Computed values

| Compound | System | Theory | Remark | Result |
|---|---|---|---|---|
| (1̄ 1 0)//(0 0 1̄) asymmetric tilt boundary between CsCl-type RuAl grains misoriented by 90.0° about [110] | - | PBEsol + Landauer transport | the same calculation in r2SCAN missed its lab check on pure metals' clean boundaries; without spin, though a magnetic state lies lower | area-specific resistance 1.87 fΩ m²; average probability that an electron coming from the (1̄ 1 0) grain is reflected 72.1 %; average probability that an electron coming from the (0 0 1̄) grain is reflected 70.1 %; area-normalized Landauer conductance 0.3802 ×10¹⁵ S/m² |
| Σ21 (4-21)[11-2] symmetric tilt grain boundary in fcc Ir | - | PBEsol + Landauer transport | the same calculation in r2SCAN missed its lab check | area-specific resistance 0.580 fΩ m²; mean probability of electron backscattering at the interface 54.3 %; area-normalized Landauer conductance 0.9355 ×10¹⁵ S/m² |
| the fcc Cu(111) / 6 atomic planes of rock-salt TiN(001) / fcc Cu(111) junction | listed from the bottom up, matched at 5:3:5 surface cells, strained by up to 2.3%, each crystal's close-packed rows turned from the last one's by 14° then 14°, the two leads aligned | r2SCAN + Landauer transport | this method missed its lab check on sharp joins of pure metals; an idealized interface | area-specific resistance 2.37 fΩ m²; mean probability of electron backscattering at the interface 72.6 %; area-normalized Landauer conductance 0.3061 ×10¹⁵ S/m² |
| (101̄3) symmetric tilt grain boundary about the [12̄10] axis in hcp Os | - | r2SCAN + Landauer transport | this method missed its lab check; may not be converged | area-specific resistance 0.420 fΩ m²; mean probability of electron backscattering at the interface 38.5 %; area-normalized Landauer conductance 0.9150 ×10¹⁵ S/m² |
| asymmetric 61.9° grain boundary (1 -5 5)/(-7 -1 1) (Σ17) in L12 Al3Li | - | r2SCAN + Landauer transport | this method missed its lab check on pure metals' clean boundaries | area-specific resistance 0.859 fΩ m²; mean probability of electron backscattering at the interface 44.4 %; area-normalized Landauer conductance 0.5164 ×10¹⁵ S/m² |
| CsCl-type NiAl(110) / about 10 Å of melt-quenched TaN / CsCl-type NiAl(110) junction | mean of 3 small samples, listed from the bottom up, close-packed rows parallel | r2SCAN + Landauer transport | this method missed its lab check on sharp joins of pure metals; a learned potential made the glass | area-specific resistance 4.18 fΩ m² |
| TiSi₂(001)/Cl/TiSi₂(001) sandwich structure (C54 TiSi₂, 6.8 Cl atoms per nm²) | bottom layer first, close-packed atomic rows parallel, lattice parameters ordered a < b < c | LAK + Landauer transport | the same calculation in r2SCAN missed its lab check on sharp joins of pure metals; an idealized interface; a lower structure may exist | area-specific resistance 13.9 fΩ m²; mean probability of electron backscattering at the interface 88.3 %; area-normalized Landauer conductance 0.06345 ×10¹⁵ S/m² |
| the Σ33 (441)[1-10] symmetric tilt grain boundary in bcc W | - | PBEsol + spin-orbit coupling + Landauer transport | the same calculation in r2SCAN missed its lab check | area-specific resistance 1.57 fΩ m²; mean probability of electron backscattering at the interface 54.5 %; area-normalized Landauer conductance 0.3476 ×10¹⁵ S/m² |
| intrinsic stacking fault on (1 1 1) with displacement vector 1/6[1 1 -2] in fcc Rh | - | LAK + Landauer transport | the same calculation in r2SCAN missed its lab check | area-specific resistance 0.0967 fΩ m²; mean probability of electron backscattering at the interface 17.8 %; area-normalized Landauer conductance 1.839 ×10¹⁵ S/m² |
| the Si-terminated fluorite CoSi2(111) / 7 atomic planes of N-terminated rock-salt TaN(111) / Si-terminated fluorite CoSi2(111) junction | listed from the bottom up, matched at 9:13:9 surface cells, strained by up to 0.4%, each crystal's close-packed rows turned from the last one's by 14° then 14°, the two leads aligned | r2SCAN + Landauer transport | this method missed its lab check on sharp joins of pure metals; an idealized interface; may not be converged | area-specific resistance 8.68 fΩ m²; mean probability of electron backscattering at the interface 87.8 %; area-normalized Landauer conductance 0.1011 ×10¹⁵ S/m² |
| bcc-W(110)/Ru₂Al₃(110) (Os₂Al₃ structure) heterointerface | stacking from bottom to top, 13:3 coincidence cell, strain ≤ 2%, close-packed rows rotated by 1° from one crystal to the next | PBEsol + spin-orbit coupling + Landauer transport | the same calculation in r2SCAN missed its lab check on sharp joins of pure metals; an idealized interface | area-specific resistance 2.92 fΩ m²; ⟨R⟩ for electrons impinging from the bottom W lead 70.9 %; R̄ for electrons incident from the upper Ru₂Al₃ 57.0 %; area-normalized Landauer conductance 0.2188 ×10¹⁵ S/m² |
| bcc-Mo(110)/B1-TaN(001)/bcc-Mo(110) trilayer with 4 atomic layers of TaN | lowest layer named first, shared in-plane supercell holding 7:5:7 surface cells, peak strain 0.9%, angle between close-packed rows across the lower interface 9°, across the upper 9° | PBEsol + Landauer transport | the same calculation in r2SCAN missed its lab check on sharp joins of pure metals; an idealized interface | area-specific resistance 4.08 fΩ m²; mean probability of electron backscattering at the interface 83.1 %; area-normalized Landauer conductance 0.2037 ×10¹⁵ S/m² |